Simulation summary

Q: What does DD-PBE0 on HSE06 geometries give for the La–Zr complex (LaHf–ZrHf) in monoclinic HfO<sub>2</sub> (charge 0, spin 1/2, about C1 symmetry, nucleus: La with 7 O at 2.24 to 2.44 Å, part of the defect, 2.36 Å from the atom with the most spin)?
A: The net spin within the atom's Voronoi cell is 0.024 electrons.

Task: estimate the DD-PBE0 on HSE06 geometries result for the S–C complex (S<sub>C</sub>–C<sub>i</sub>) in 4H-SiC (4H polytype, charge +1, spin 1/2, on the hexagonal site of C, about C1 symmetry, nucleus: Si with 4 C at 1.73 to 1.89 Å, 1.73 Å from the atom with the most spin).
Answer: net spin within the atom's Voronoi cell 0.020 electrons